Simulation summary

β-gallium(III) oxide [C2/m, no. 12], lead incorporated on the gallium sublattice, octahedral Ga site, +1 charge state by PBEsol → distance from Pb to O (the 3 nearest O) 2.11 Å, stretching force constant between Pb and O (the 3 nearest O) 10.0 eV/Å², distance from Pb to O (the 4th nearest O) 2.18 Å, stretching force constant between Pb and O (the 4th nearest O) 7.0 eV/Å², distance from Pb to O (the 5th to 6th nearest O) 2.21 Å, stretching force constant between Pb and O (the 5th to 6th nearest O) 5.5 eV/Å²